rhombohedral ordered Sc0.5In0.5N [R-3m], -1.2% uniaxial strain parallel to [1-100] / PET-MAD-S 1.6+D3(BJ) (machine-learned potential) / strain energy: 1.846 meV/atom / σ_uniaxial (tensile > 0): -4.203 GPa
Ru2Ni2CuAl5 [P2/m], -2.4% uniaxial strain along [001] / PET-OMat-S (machine-learned potential) / strain energy: 4.020 meV/atom / σ_uniaxial (tensile > 0): -4.138 GPa
zinc-blende CdSe, -0.5% uniaxial strain parallel to [110] / DFT-LDA / strain energy: 0.116 meV/atom / σ_uniaxial (tensile > 0): -0.212 GPa
trigonal ZrHf2S6 [P-3m1], -2.25% (0001) biaxial strain / PET-OMAD-S+D3(BJ) (machine-learned potential) / strain energy: 10.64 meV/atom / average in-plane normal stress (+ tensile, − compressive): -3.853 GPa
trigonal Al3Ga3As5Sb [P3m1], +3% (10-10) biaxial strain / GGA-PBE / strain energy: 16.16 meV/atom / average in-plane normal stress (+ tensile, − compressive): 3.408 GPa
MoSSe, two-dimensional (2D) nanosheet, biaxial in-plane strain ε = +2% / GGA-PBEsol / strain energy: 10.64 meV/atom / average in-plane stress (tensile positive): 2.930 N/m
trigonal WSSe [P-3m1], +2.4% uniaxial strain parallel to [1-100] / optB88-vdW / strain energy: 6.392 meV/atom / σ_uniaxial (tensile > 0): 4.156 GPa
monoclinic Ta2ScYO8 [C2], shear strain of +2.25% between the [100] and [010] directions / MACE-MPA-0 (machine-learned potential) / strain energy: 0.514 meV/atom / shear stress σs: 0.616 GPa
cubic Ti4C3N [Pm-3m], +1.5% uniaxial strain parallel to [001] / GFN1-xTB (tight binding) / strain energy: 2.426 meV/atom / σ_uniaxial (tensile > 0): 4.925 GPa
triclinic BiSbAs2O10 [P-1], +2% (100) biaxial strain / MACE-MPA-0 (machine-learned potential) / strain energy: 4.462 meV/atom / average in-plane normal stress (+ tensile, − compressive): 2.362 GPa
orthorhombic ordered Zr0.25Ti0.75O2 [C222], +0.8% (010) biaxial strain / r2SCAN meta-GGA / strain energy: 1.359 meV/atom / average in-plane normal stress (+ tensile, − compressive): 2.262 GPa
ZrTaNb2N4 [Pmm2], -3% biaxial strain in the (001) plane / r2SCAN meta-GGA (remark: doubtful) / strain energy: 42.94 meV/atom